Simulation summary

We ran r²SCAN on Sc4CoPd3 in Im-3m and found that its formation energy per atom is -0.76 eV atom⁻¹.
We ran r²SCAN on Mn1 Ni8 Sc3 in #160 and found that its formation energy per atom is -0.43 eV atom⁻¹.
When As1 Sc4 Se2 in #63 is calculated with r²SCAN, the formation energy per atom is -1.45 eV atom⁻¹.
When pyrite-type CdO2 is calculated with r²SCAN, the formation energy per atom is -0.67 eV atom⁻¹.
When Cu1 O2 Ti4 in #63 is calculated with r²SCAN, the formation energy per atom is -1.66 eV atom⁻¹.
When olivine Co2SiO4 is calculated with r²SCAN, the formation energy per atom is -1.92 eV atom⁻¹. Experimentally, it has a formation enthalpy of -353 kcal/mol, or -2.19 eV/atom (single crystal, 298 K).
When Tb4CS2 in Cmmm is calculated with r²SCAN, the formation energy per atom is -1.53 eV atom⁻¹.
We ran r²SCAN on Ba1 Mg2 Sn2 in #129 and found that its formation energy per atom is -0.58 eV atom⁻¹.
We ran r²SCAN+U on Ag1 Mn1 O8 P2 in #12 and found that its formation energy per atom is -1.92 eV atom⁻¹.
We ran r²SCAN on O12 Sc4 Zr3 in #2 and found that its formation energy per atom is -3.78 eV atom⁻¹.
When Mg2 Te3 Zn1 in #36 is calculated with HSE, the formation energy per atom is -0.89 eV atom⁻¹.
We ran r²SCAN on Cd1 Li3 in #139 and found that its formation energy per atom is -0.17 eV atom⁻¹.